Calculated properties

* bare W(110), reaction C3H9Si* → CH3* + C2H6Si* at a full inhibitor layer of chlorotrimethylsilane (bound by SiMe3Cl → SiC3H9* + Cl*; 2.0 per nm²), 1.48 nm² cell: r2SCAN+rVV10 Bader charge of the reacting W atom at the transition state 0.22 e, Bader charge of the reacting Si atom at the transition state 1.39 e, Bader charge of the reacting C atom at the transition state -0.47 e
* a-WO3 surface (4.1 OH nm⁻²) representing the native oxide of tungsten, reaction [C2H5O]* + MoCl5 → Cl* + [C2H5O]MoCl4 at a full inhibitor layer of ethanol (bound by EtOH + OH* → C2H5O* + H2O; 3.4 per nm²), 1.46 nm² supercell: r2SCAN+rVV10 (remark: an unconfirmed saddle; one patch of a glass that a learned potential made) Bader charge of the reacting W atom at the transition state 3.11 e, Bader charge of the reacting O atom at the transition state -1.12 e, Bader charge of the reacting Mo atom at the transition state 2.12 e, Bader charge of the reacting Cl atom at the transition state -0.49 e
* methylated amorphous SiO2 (a model of SiOCH), with 2.8 Si-CH3 and 1.4 OH per nm², carrying the product of O-H* + WCl5 → O-WCl4* + HCl, reaction WCl4* + H2 → WHCl3* + HCl, 1.45 nm² cell: r2SCAN+rVV10 (remark: one patch of a glass that a learned potential made; the reference surface relaxed to a lower form; the slab may have a lower form) Bader charge of the reacting W atom at the transition state 2.33 e, Bader charge of the reacting Cl atom at the transition state -0.42 e
* bare W2N(001) with the tetragonal β-Mo2N structure, reaction Ru(EtCp)2 → C14H17Ru* + H* (by C-H scission, with the H going to the surface's N; Ru(EtCp)2 = bis(ethylcyclopentadienyl)ruthenium), 1.46 nm² supercell: r2SCAN+rVV10 (remark: crowded by its periodic images; the slab has a lower form) Bader charge of the reacting W atom at the transition state 0.84 e, Bader charge of the reacting N atom at the transition state -1.58 e, Bader charge of the reacting C atom at the transition state -0.39 e, Bader charge of the reacting H atom at the transition state 0.39 e